MoSeTe, atomically thin sheet, -0.75% uniaxial strain in its plane, at right angles to a shortest lattice vector | rSCAN | calculated direct band gap: 1.355 eV
rutile tin dioxide (space group P4<sub>2</sub>/mnm), at 4 GPa | PBE0@PBE | calculated direct band gap: 3.670 eV [measured: SnO2 (tetragonal, P42/mnm) at ambient pressure: band gap = 3.6 eV]